First-principles data

| compound | case | functional | remark | 0 K bond dissociation energy [eV] |
|---|---|---|---|---|
| WOCl4(tetrahydrofuran) → WCl4(tetrahydrofuran) + O• (gas phase) | thf: tetrahydrofuran | B2GP-PLYP-D3(BJ)//ωB97X-D3(BJ) | not checked against measurements | 6.27 |
| the gas-phase dissociation BH(iPr)2 → BH(iPr) + iPr | - | B2GP-PLYP-D3(BJ)//ωB97X-D3(BJ) | not checked against measurements | 4.05 |
| the gas-phase dissociation IrCp(CO) → Ir(CO) + Cp | - | CCSD(T)//ωB97X-D3(BJ) | not checked against measurements; a ground state's spin is unsure | 3.19 |
| gas-phase dissociation TiCp(OH)2 → Ti(OH)2 + Cp | - | CCSD(T)//ωB97X-D3(BJ) | not checked against measurements | 4.23 |
| the gas-phase dissociation CoCp(NMe3) → CoCp + NMe3 | - | ωB97M-V//ωB97X-D3(BJ) | not checked against measurements | 1.37 |
| gas-phase dissociation MnCp(CO)(NCMe) → Mn(CO)(NCMe) + Cp | NCMe: acetonitrile | ωB97M-V//ωB97X-D3(BJ) | not checked against measurements; a ground state's spin is unsure; spin-contaminated | 3.07 |
| mono-pyridine adduct TiCl4(py) dissociating in the gas phase to TiCl4 and free pyridine | py: pyridine | r2SCAN-D4//ωB97X-D3(BJ) | not checked against measurements | 0.64 |
| gas-phase dissociation Cr(CO)5(SMe2) → Cr(CO)5 + Me2S | - | PBE0-D3(BJ)//ωB97X-D3(BJ) | not checked against measurements | 1.47 |
| the gas-phase dissociation Hdmamp → (CH3)2NCHC(CH3)2OH + H | parent molecule: 1-dimethylamino-2-methyl-2-propanol | CCSD(T)//ωB97X-D3(BJ) | not checked against measurements | 3.94 |
| gas-phase dissociation PdCp(NH2) → PdCp + NH2 | - | CCSD(T)//ωB97X-D3(BJ) | not checked against measurements; some of this molecule's thresholds have a large triples correction; a structure keeps a stray imaginary mode | 2.49 |
| the gas-phase dissociation Ti(CH2Ph)Cl3 → TiCl3 + CH2Ph | - | PBE0-D3(BJ)//ωB97X-D3(BJ) | not checked against measurements | 1.79 |
| the gas-phase dissociation SbCl3(PMe3) → SbCl2(PMe3) + Cl | - | PBE0-D3(BJ)//ωB97X-D3(BJ) | not checked against measurements | 3.34 |
| gas-phase dissociation SeCl(OSiMe3) → Se(OSiMe3) + Cl | - | B2GP-PLYP-D3(BJ)//ωB97X-D3(BJ) | not checked against measurements | 2.57 |
| gas-phase dissociation ZrH(NHMe)3 → ZrH(NHMe)2 + NHMe | - | CCSD(T)//ωB97X-D3(BJ) | not checked against measurements | 4.20 |
| the gas-phase dissociation AsH2(NiPr2) → AsH2 + NiPr2 | - | B2GP-PLYP-D3(BJ)//ωB97X-D3(BJ) | not checked against measurements | 2.19 |
| the gas-phase dissociation V(NtBu)H3 → V(NtBu)H2 + H | - | CCSD(T)//ωB97X-D3(BJ) | not checked against measurements; some of this molecule's thresholds have a large triples correction | 2.52 |
| gas-phase dissociation SbCl2(NEt2) → SbCl(NEt2) + Cl | - | r2SCAN-D4//ωB97X-D3(BJ) | not checked against measurements | 3.49 |
| mono-pyridine adduct NbCl5(py) dissociating in the gas phase to NbCl5 and free pyridine | py: pyridine | r2SCAN-D4//ωB97X-D3(BJ) | not checked against measurements | 1.10 |
| the gas-phase dissociation Ti(OMe)3(OSiMe3) → Ti(OMe)3 + OSiMe3 | - | PBE0-D3(BJ)//ωB97X-D3(BJ) | not checked against measurements | 4.67 |
| gas-phase dissociation IrCp(NH3) → Ir(NH3) + Cp | - | CCSD(T)//ωB97X-D3(BJ) | not checked against measurements | 3.61 |
| gas-phase dissociation Zr(OMe)4(NHMe2) → Zr(OMe)4 + HNMe2 | - | PBE0-D3(BJ)//ωB97X-D3(BJ) | not checked against measurements | 0.65 |
| the gas-phase dissociation ZrCl3(dmae) → ZrCl2(dmae) + Cl | dmae: 2-dimethylaminoethoxo | PBE0-D3(BJ)//ωB97X-D3(BJ) | not checked against measurements | 4.89 |
| the gas-phase dissociation MoCl5(OSiMe3) → MoCl5 + OSiMe3 | - | ωB97M-V//ωB97X-D3(BJ) | not checked against measurements | 2.31 |
| gas-phase dissociation LaCl3(NMe3) → LaCl3 + NMe3 | - | B2GP-PLYP-D3(BJ)//ωB97X-D3(BJ) | not checked against measurements | 1.65 |
| gas-phase dissociation SeCl(NHtBu) → SeCl + NHtBu | - | CCSD(T)//ωB97X-D3(BJ) | not checked against measurements | 2.58 |
| gas-phase dissociation YH(NEtMe)2 → Y(NEtMe)2 + H | - | ωB97M-V//ωB97X-D3(BJ) | not checked against measurements | 3.17 |
| gas-phase dissociation MoO2Cl2(thf) → MoO2Cl2 + THF | thf: tetrahydrofuran | r2SCAN-D4//ωB97X-D3(BJ) | not checked against measurements | 0.53 |
| bond scission in a free Mo(CO)3(PH3) molecule to form Mo(CO)3 and PH3 | - | CCSD(T)//ωB97X-D3(BJ) | not checked against measurements | 1.28 |
| the gas-phase dissociation WHEt5 → WEt5 + H | - | r2SCAN-D4//ωB97X-D3(BJ) | not checked against measurements | 2.15 |
| gas-phase dissociation Hf(GeH3)(NMe2)3 → Hf(NMe2)3 + GeH3 | - | PBE0-D3(BJ)//ωB97X-D3(BJ) | not checked against measurements | 3.12 |
| gas-phase dissociation SiMe3(StBu) → SiMe3 + StBu | - | CCSD(T)//ωB97X-D3(BJ) | not checked against measurements | 3.87 |
| the gas-phase dissociation NbCl4(OiPr) → NbCl4 + OiPr | - | ωB97M-V//ωB97X-D3(BJ) | not checked against measurements | 3.26 |